Computed values

Within DFT (PBEsol), HfPtSi [F-43m] is found to have a conduction-band effective mass of 1.05 m_e.

rock-salt SrS [Fm-3m] (+1.5% biaxial strain in the (001) plane, other dimensions held) was studied in PBE+D3(BJ) (remark: doubtful), where its conduction-band effective mass equals 0.43 m_e.

Within DFT (PBEsol), zuktamrurite (iron diphosphide) is found to have a conduction-band effective mass of 1.16 m_e.

Within SCAN, CsAu<sub>3</sub>Te<sub>2</sub> [P-3m1] (at the lattice parameters of CsAu<sub>3</sub>Se<sub>2</sub>) is found to have a conduction-band effective mass of 0.24 m_e.

Ga<sub>2</sub>AlP<sub>2</sub>N [I-4m2] was studied in DFT-LDA, where its conduction-band effective mass equals 0.16 m_e.

Within RPBE, Li<sub>8</sub>SeO<sub>3</sub> [Pm-3m] is found to have a conduction-band effective mass of 0.56 m_e.

high-pressure rhombohedral KO<sub>3</sub>Cl was studied in DFT (PBEsol), where its conduction-band effective mass equals 1.13 m_e.

Within DFT-LDA, HfSiC<sub>2</sub> [P3m1] (+1% [1-100] uniaxial strain) is found to have a conduction-band effective mass of 0.32 m_e.

Within DFT (PBEsol), BaPb<sub>3</sub>Se<sub>4</sub> [Pm-3m] is found to have a conduction-band effective mass of 0.12 m_e.

alpha-sodium cobalt oxide (under biaxial strain of +1% in the (0001) plane) was studied in DFT-LDA, where its conduction-band effective mass equals 1.06 m_e.

Within rVV10, TlYS<sub>2</sub> [R-3m] (at the lattice parameters of KYS<sub>2</sub>) is found to have a conduction-band effective mass of 0.70 m_e.

sodium indate [R-3m] (-2.25% [0001] uniaxial strain) was studied in PBE+D4, where its conduction-band effective mass equals 0.27 m_e.

Within r2SCAN meta-GGA, zinc-blende InP [F-43m] is found to have a conduction-band effective mass of 0.07 m_e. Experiment gives InP (F-43m) an electron mass of 0.08 m_e (cubic).

Within GLLB-SC, vacancy-ordered double perovskite cesium hexachlorostannate (under biaxial strain of -1% in the (001) plane) is found to have a conduction-band effective mass of 0.70 m_e.

Within AM05+U, MgZnO2 [P4/mmm] (+4.5% shear strain between [001] and [100]) is found to have a conduction-band effective mass of 0.26 m_e.

Within DFT-LDA, B2NP [P-4m2] is found to have a conduction-band effective mass of 0.33 m_e.

Within DFT (PBE), Na7LiO4 [P-43m] is found to have a conduction-band effective mass of 0.34 m_e.

Within WC, CaMg<sub>2</sub>Bi<sub>2</sub> [P-3m1] (at a pressure of 1 GPa) (remark: doubtful) is found to have a conduction-band effective mass of 0.05 m_e.

cubic BAs [F-43m] was studied in DFT-LDA, where its conduction-band effective mass equals 0.29 m_e.

B<sub>2</sub>AsSb [R3m] (at a pressure of 8 GPa) was studied in WC, where its conduction-band effective mass equals 0.30 m_e.

Within DFT-LDA, Al2BP3 [I-4m2] is found to have a conduction-band effective mass of 0.33 m_e.

LiAg<sub>3</sub>Br<sub>4</sub> [Pm-3m] was studied in r2SCAN+D3(BJ), where its conduction-band effective mass equals 0.23 m_e.

rubidium azide [P4/mmm] (at a pressure of 8 GPa) was studied in SCAN, where its conduction-band effective mass equals 0.58 m_e.

Within DFT (PBEsol), CaAlSiH [P3m1] (-3% biaxial (0001) strain at constant perpendicular cell length) (remark: doubtful: the gap is so narrow that the bands may be inverted) is found to have a conduction-band effective mass of 0.40 m_e.

Within revTPSS, antifluorite rubidium selenide (under biaxial strain of -0.75% in the (001) plane) is found to have a conduction-band effective mass of 0.34 m_e.

ZnSiN2 [P3m1] (-2% biaxial strain in the (0001) plane) was studied in mBJ, where its conduction-band effective mass equals 0.31 m_e.

LiPN<sub>2</sub> [I-42d] (+2% [100] uniaxial strain) was studied in AM05, where its conduction-band effective mass equals 0.46 m_e.

Within GLLB-SC, KYS<sub>2</sub> [R-3m] is found to have a conduction-band effective mass of 0.60 m_e.

T2-MgAl<sub>2</sub>C<sub>2</sub> (under biaxial strain of -0.8% in the (11-20) plane) was studied in PBE+D3(BJ), where its conduction-band effective mass equals 0.37 m_e.

Within DFT-LDA, KSnP [P6<sub>3</sub>mc] is found to have a conduction-band effective mass of 0.31 m_e.

rock salt barium telluride [Fm-3m] (+1.5% [110] uniaxial strain) was studied in DFT-LDA (remark: doubtful), where its conduction-band effective mass equals 0.29 m_e.

2H-germanium carbide (at a pressure of 1.5 GPa) was studied in DFT (PBEsol), where its conduction-band effective mass equals 0.33 m_e.